{"compound": "V6RuGa", "space_group": "#200", "method": "r2SCAN meta-GGA", "wavelength (dip in reflectance) [nm]": 420, "reflectance (dip in reflectance) [%]": 56}
{"compound": "K3SrPu2O9", "space_group": "#8", "method": "r2SCAN meta-GGA", "mean electron mass [electron masses]": 5.80}
{"compound": "InGeSbO6", "space_group": "P42nm", "method": "r2SCAN shifted to the HSE06 gap", "refractive index at long wavelengths": 1.96, "electronic permittivity": 3.83, "refractive index at 589 nm": 2.00, "birefringence at long wavelengths": 0.074, "birefringence at 589 nm": 0.068, "onset of direct absorption at 1 per μm [eV]": 3.44}
{"compound": "Tl2SrInI6", "space_group": "R3", "method": "HSE06 hybrid DFT", "theoretical band gap [eV]": 0.62}
{"compound": "Ca3PtAl3Si2", "space_group": "#189", "method": "r2SCAN meta-GGA", "mean Bader charge (Ca) [e]": 1.33, "mean Bader charge (Pt) [e]": -3.52, "mean Bader charge (Al) [e]": 1.29, "mean Bader charge (Si) [e]": -2.17}
{"compound": "CoAuZn2", "space_group": "#123", "method": "r2SCAN meta-GGA", "bulk modulus [GPa]": 134}
{"compound": "Sr2Pd5Ga4", "space_group": "#69", "method": "r2SCAN meta-GGA", "reflectance (450 nm) [%]": 50, "reflectance (550 nm) [%]": 59, "reflectance (633 nm) [%]": 64, "reflectance (650 nm) [%]": 64}
{"compound": "MgZn14Ga", "space_group": "#38", "method": "r2SCAN meta-GGA", "width of hyperbolic range [eV]": 0.00, "mean interband ε2 from 800 to 2500 nm": 53}
{"compound": "LiBa3Tc2O9", "space_group": "#164", "method": "r2SCAN meta-GGA", "volume [Å³ per atom]": 13.2}
{"compound": "Sr2CoFeO6", "space_group": "#139", "method": "r2SCAN+U", "site moments (Co) [μB]": 2.50, "site moments (Fe) [μB]": 3.28}
{"compound": "K5InMo4O16", "space_group": "#15", "method": "r2SCAN meta-GGA", "mean Bader charge (K) [e]": 0.88, "mean Bader charge (In) [e]": 2.07, "mean Bader charge (Mo) [e]": 2.70, "mean Bader charge (O) [e]": -1.08}
{"compound": "TlAgBeF4", "space_group": "#11", "method": "r2SCAN shifted to the HSE06 gap", "onset of direct absorption at 1 per μm [eV]": 4.38, "theoretical onset above band gap [eV]": 0.10, "onset of direct absorption at 10 per μm [eV]": 5.43, "direct absorption at 589 nm [per μm]": 0.00, "efficiency of an ideal solar cell 0.5 μm thick by direct absorption [%]": 0.0}
{"compound": "Cs3Na2ZnF9", "space_group": "P-3m1", "method": "r2SCAN meta-GGA", "mean spins with what they induce (Zn) [μB]": 1.27}
{"compound": "V2Pt9Ag", "space_group": "#123", "method": "r2SCAN meta-GGA", "energy of formation [eV per atom]": -0.38}
{"compound": "ScAgGa", "space_group": "P-6m2", "method": "r2SCAN meta-GGA", "bulk modulus [GPa]": 93}
{"compound": "C6H20N3O8P", "space_group": "#4", "method": "r2SCAN+rVV10", "electron density of states mass [m_e]": 13, "effective density of conduction states at 300 K [per cm³]": 1.2e+21, "distance to the next conduction band [eV]": 0.00, "hole mass [m_e]": 50, "hole density of states mass [m_e]": 17, "effective density of valence states at 300 K [per cm³]": 1.7e+21}